[r²SCAN+rVV10] potassium niobium telluride (KNbTe2) (#160): bulk modulus = 50 GPa
[r2SCAN] platinum silver gold boride (Pt19Ag6Au5B4) (#6): density = 17.45 g/cm³, cohesive energy = 5.04 eV/atom, states at Fermi level = 0.349 per eV per atom
[r²SCAN+rVV10] Ga3Al11O18 (R32), no spin: calculated least direct gap = 2.21 eV
[HSE06+D3] Dy2Mg2NiCuBi4 (#25): volume = 23 Å³ per atom
[r2SCAN] Sc3Ni5B2 (P4/mbm), (201) surface: surface energy = 1.9 J/m²
[r2SCAN] (100) La4Sc4PSe10Br surface (#1) (remark: may be polar): surface energy = 0.6 J/m²
[r2SCAN] ilmenite CdSnO3 (R-3): shear modulus = 49 GPa, Young's modulus = 134 GPa
[r²SCANh] FrRb11(OCN)12 (#5): density = 3.12 g/cm³, energy above competing phases = 37 meV/atom
[r²SCAN+rVV10] GaAl4As5 (Cmc21): bulk modulus = 77 GPa
[r²SCAN+U] copper gallium tungsten oxide (Cu3Ga2W2O12) (#201), (110) facet: surface energy = 1.5 J/m²
[r2SCAN] Ni-Zn-Ga compound Ni6ZnGa5 (#191), (0001) facet: adsorption energy of H by r2SCAN = -0.82 eV, adsorption energy of Cl by r2SCAN = -1.31 eV, adsorption energy of H less that of Cl by r2SCAN = 0.49 eV
[r²SCAN+rVV10] (11-1) FeSb8(BF4)7F36 surface (#6): surface energy = 0.2 J/m²
[r²SCAN+rVV10] magnesium gallium telluride (Mg29Ga2Te32) (#111), silver interstitial: volume that one added Ag atom takes up = 19.1 Å³, change of the cell's net moment with one Ag atom added = 0.77 μB
[r2SCAN] (331) pyrochlore Lu2Sn2O7 surface (remark: may be polar): surface energy = 1.5 J/m²
[r2SCAN] AlTiO3F (P42/m): formation energy = -3.4 eV per atom
[PBEsol] copper niobium sulfide (CuNb4S8) (#216): volume = 18 Å³ per atom
[r2SCAN] lithium titanium nitride (Li9Ti20N30) (#5): bulk modulus = 191 GPa
[r2SCAN] (116) Ac5Ni6Rh4B10C5 surface (#139), spin-unpolarized: surface energy = 1.3 J/m²
[DD-RSH-CAM, with the vacuum from r²SCAN] (110) Na3TeF surface (#221): ionisation energy by DD-RSH-CAM = 3.98 eV, electron affinity by DD-RSH-CAM = -0.34 eV
[r²SCAN+rVV10] barium silver oxide (Ba2AgO3) (#71): volume = 18 Å³ per atom
[r2SCAN] Hf-Co-Cu-Sn compound HfCoCuSn (#216), (210) facet: surface energy = 1.6 J/m²
[r2SCAN] Ba-Ca-Sn compound BaCaSn2 (#31), (010) facet: work function = 1.6 eV
[r2SCAN] MgPtSi (P-62m), (10-11) surface: surface energy = 1.1 J/m²
[r2SCAN] lanthanum titanium oxide (La2Ti3O9) (#8): calculated band gap = 2.6 eV